Sn$_{3}$GeMo$_{4}$O$_{16}$ [Pm] / r2SCAN / magnetic moment 0.00 μB per atom
Ca$_{4}$PbO$_{5}$ [C2/m] / HSE06 / magnetic moment 0.00 μB per atom
PdSe [R3m] / r2SCAN / magnetic moment 0.00 μB per atom
ordered BeTe$_{0.5}$Se$_{0.5}$ [Pna2$_{1}$] / r2SCAN / magnetic moment 0.00 μB per atom